Calculated properties

With DFT-PBEsol, we obtain for K₂AgAlCl₆ (potassium silver aluminum chloride) (Fm3̄m, No. 225) (+1.6% biaxial strain in the (001) plane, other dimensions held) (remark: doubtful) a directionally averaged hole effective mass (harmonic mean) of 1.022 m0. Calculations on FeSbS2Te2 (P-6m2) with DFT-PBE yield a net magnetic moment μ of 0.3 μB per atom.